Calculated properties

| Crystal | System | Theory | Remark | Shortest Mo(adsorbate)-W(surface) bond length [Å] |
|---|---|---|---|---|
| adsorbed Mo(C6H6)2 on bare W(110) | 0.88 intact molecules per nm² | rev-vdW-DF2 | partly dissociated, with a bond stretched by over 18% | 2.73 |